OH-terminated α-cristobalite SiO2(101), 4.9 single SiOH/nm², reaction O-BCl2* + NH3 → O-BCl(NH2)* + HCl (co-reactant's ligand exchange; following O-H* + BCl3 → O-BCl2* + HCl; the grafted B is bonded to one O of the surface), in-plane supercell area 1.63 nm²; ωB97M-V//r²SCAN+rVV10 (remark: r2SCAN+rVV10 missed its lab check on barriers); activation energy with respect to the adsorbed reactant: 1.06 eV; transition state energy with respect to the isolated reactants: -0.47 eV
a (110) superlattice of perovskite SrTiO3 and BaTiO3, 1 and 3 cation planes in turn, stress-free; HSE06 on r²SCAN+rVV10 geometries (remark: not checked against measurements); formation energy relative to 0.25 perovskite SrTiO3 + 0.75 perovskite BaTiO3: 18.8 meV per formula unit